{"formula": "the gas-phase dissociative electron attachment e⁻ + iPr-amd → CH3CHNC(CH3)NCH(CH3)2⁻ + CH3", "case": "parent molecule: the neutral radical of the N,N'-diisopropylacetamidinato ligand", "xc": "PBE0-D3(BJ)//ωB97X-D3(BJ)", "remark": "not checked against measurements", "reaction threshold energy from thermochemistry at 0 K [eV]": 1.05}
{"formula": "bare Si(001)-2×1", "case": "band of the Si-C stretch of CH3 bonded to Si (mixed with the wag of SiH2 bonded to C and Ge; one mode per cell) at the reacting site after the step SiH3CH3(g) → SiH2CH3* + H* (at neighbouring atoms of two dimers in one row (bare Ge and bare Ge)), supercell cross-section 2.4 nm²", "xc": "GGA-PBEsol", "remark": "the product may have lower forms", "mean bond distance of the stretching bonds [angstrom]": 1.875}
{"formula": "hydroxylated monoclinic ZrO2(-111), with 4.5 bridging OH per nm²", "case": "reaction C4H9O2* + H2O → C4H10O2 + OH* at a full inhibitor layer of butanal (bound by butanal + H* → C4H9O*; 3.0 per nm²), 1.33 nm² cell, gas at 10 Pa", "xc": "transition-state theory on rev-vdW-DF2//r2SCAN+rVV10", "remark": "r2SCAN+rVV10 missed its lab check on layers' densities and losses; a higher saddle may lie on the way", "log10(r_net / s⁻¹) per site at 150 °C, competing reactions neglected": -9.0, "log10(r_net / s⁻¹) per site at 250 °C, competing reactions neglected": -5.3, "log10(r_net / s⁻¹) per site at 350 °C, competing reactions neglected": -3.4, "log10(r_net / s⁻¹) per site at 450 °C, competing reactions neglected": -2.0}
{"formula": "reduced-density amorphous InGaZnO4 (ρ = 5.53 g cm⁻³)", "case": "O atom (bonded to 1 In and 3 Zn; 3.96 Å from the defect) at an O vacancy holding two H (charge 0; as two H on metals; the missing O was bonded to 1 Ga and 2 Zn; nearest metals Zn at 1.7 Å, Ga at 2.2 Å, Zn at 2.6 Å, Zn at 3.3 Å and Ga at 3.7 Å)", "xc": "LAK on r2SCAN geometries", "remark": "such values missed their lab check; a learned potential made the glass; includes a lasting rearrangement of the glass", "¹⁷O quadrupole coupling C_Q (eQV_zz/h) [MHz]": 1.84}
{"formula": "γ-InSe", "sg": "R3m", "case": "interstitial Zn", "xc": "DD-RSH-CAM", "remark": "a further charge may be stable; a lower state may be missing; this method missed its lab check", "maximum stable charge state [e]": 2, "lowest charge state that is stable [e]": 0.00}
{"formula": "gas-phase reaction RuO4 + Si(NH2)3 → RuO3 + Si(O)(NH2)3", "case": "second reactant: a molecular model of a K centre, which is a threefold Si with an unpaired electron; surface modeled: silicon nitride", "xc": "ωB97X-D3(BJ)", "net atomic charge of Ru in the first product by Hirshfeld partitioning [e]": 0.79, "Si-O distance (new bond, second product) [angstrom]": 1.67, "Mayer bond order (MBO) of the newly formed Si–O bond in the second product": 1.16, "Hirshfeld atomic charge of Si in the second reaction product [e]": 0.47}
{"formula": "(101)-oriented α-cristobalite SiO2 with a single-silanol surface concentration of 4.9 × 10¹⁴ cm⁻²", "case": "C atom (bonded to 3 H and N; one of 6 alike) of intact adsorbed Ga(NMe2)3, at a coverage of 0.61/nm²", "xc": "r2SCAN ΔSCF on r2SCAN+rVV10 geometries", "remark": "not checked against measurements; at best metastable, as a reacted form is lower", "core-level C 1s binding-energy shift (relative to C bonded to 3 H and N in gaseous Ga(NMe2)3) [eV]": 0.21, "initial-state part of the C 1s shift (relative to C bonded to 3 H and N in gaseous Ga(NMe2)3) [eV]": 0.70, "final-state (screening) part of the C 1s shift (relative to C bonded to 3 H and N in gaseous Ga(NMe2)3) [eV]": -0.49}
{"formula": "a-InZnO (In:Zn = 2:1)", "case": "O atom (bonded to 1 In and 2 Zn; to 1 In and 3 Zn without the defect; 2.89 Å from the defect) at interstitial H (charge +1; as a hydroxyl; nearest metals In at 2.6 Å, In at 2.6 Å, Zn at 2.7 Å, Zn at 2.8 Å and Zn at 3.0 Å)", "xc": "r2SCAN meta-GGA", "remark": "such values missed their lab check; a learned potential made the glass; includes a lasting rearrangement of the glass", "¹⁷O quadrupole coupling C_Q (eQV_zz/h) [MHz]": 4.02, "asymmetry parameter η of the electric field gradient tensor": 0.54}
{"formula": "fluorinated α-Al2O3 (0001) slab, 15.3 bridging F per nm², 2.2 O per nm² replaced by 2 F each", "case": "reaction O(surface) + F2(g) → 2 F(surface) + 1/2 O2(g), 1.37 nm^2 surface supercell", "xc": "r2SCAN+rVV10", "remark": "not checked against measurements; a rebuilt layer, which a real surface needn't reach", "mean differential reaction energy over the range from zero to this coverage [eV]": -3.76}
{"formula": "otherwise H-covered Si(110)", "case": "reaction SiH3CH3(g) → SiH2CH3* + H* (dissociative adsorption; SiH2CH3 goes to the Ge atom and H to the Si atom) at two bonded surface atoms (bare Si and bare Ge), 1.25 nm² cell", "xc": "transition-state theory on rev-vdW-DF2//r2SCAN+rVV10", "remark": "r2SCAN+rVV10 missed its lab check on barriers", "common logarithm of the rate constant in s⁻¹ for the adsorbed reactant to cross the barrier at 800 °C": 10.0, "common logarithm of the rate constant in s⁻¹ for the adsorbed reactant to cross the barrier at 1000 °C": 10.4}
{"formula": "single layer of SnS-type GeS", "case": "biaxial strain: +2%, starting geometry for relaxation: polar", "xc": "DFT-LDA", "remark": "not checked against measurements", "σ_2D along the armchair direction (tensile > 0) [N/m]": 1.05, "σ_2D along the zigzag direction (tensile > 0) [N/m]": 1.60}
{"formula": "the gas-phase reaction Al(dmap)Cl2 → AlHCl2 + CH3N(CH3)CH2C(CH3)O", "case": "dmap: 1-dimethylamino-2-propoxide", "xc": "CCSD(T)//PBE0-D3(BJ)", "remark": "not checked against measurements", "heat of reaction, ΔH, at 298 K [kJ mol⁻¹]": 323.9}
{"formula": "Ce-substituted Pca2₁ HfO2, 6.25% of cation sites", "case": "ε_biax = -3%, (111) film, one Hf30Ce2O64 SQS, monodomain, axes: 1 long, 3 along P (P = 0 in fluorite)", "xc": "DFT-LDA", "remark": "not checked against measurements", "elastic tensor component C44 [GPa]": 94, "elastic tensor component C55 [GPa]": 103, "elastic tensor component C66 [GPa]": 144}
{"formula": "clean Mo(110) surface", "case": "surface Mo atom (bonded to 10 Mo, and to C and Al of the adsorbate; 0.1 Å above the adsorbate-free surface's top heavy atom) beside the adsorbed product of the step AlMe* → Al* + Me* (earlier: AlMe3 monomer dissociates at its bond to Me, then the fragment gives Me to the face), at a coverage of 0.89/nm²", "xc": "r2SCAN+rVV10", "remark": "the product may have lower forms", "minimum Mo–Mo bond length [angstrom]": 2.70, "longest Mo–Mo bond [angstrom]": 3.20, "distance from surface Mo to the bonded C atom of the adsorbate [angstrom]": 2.32, "distance from surface Mo to the bonded Al atom of the adsorbate [angstrom]": 2.92}
{"formula": "W_Ga near the a-SiO2/a-InGaZnO4 interface (model 2)", "case": "6.8 Å deep in a-InGaZnO4, measured from interface 1", "xc": "HISS", "remark": "one site in one model; shallow levels aren't counted; includes a wider rearrangement of the stack", "thermodynamically stable charge state for all Fermi levels in the gap of amorphous InGaZnO4 [e]": 3}
{"formula": "short-circuited TiN(111)/Hf0.5Zr0.5O2(001)/TiN(111) capacitor with a polar Pca2_1 film and Ti-terminated electrodes", "case": "8 cation planes thick, ordered alloy, rock-salt TiN strained to fit the film, abrupt single-domain model, polarization counted from cubic fluorite, polarized from bottom to top, with one O vacancy between cation planes 6 and 7 from the bottom, on a site that is threefold in the bulk, one per 79 Å², neutral cell", "xc": "r2SCAN+rVV10", "remark": "not checked against measurements; the film became distorted at an interface", "uncorrected energy cost of creating a vacancy, taking O2 at 0 K as the reference state [eV]": 6.45, "defect-induced change in total Bader electron population of the bottom electrode's host atoms": -0.02, "electrons transferred from defect to top-electrode atoms (Bader)": 0.00}